First-principles data

We ran PBEsol on BaVF6(11-20) surface (R-3m) (7.4 Å slab) and found that its net magnetic moment μ is 0.12 Bohr magnetons per atom.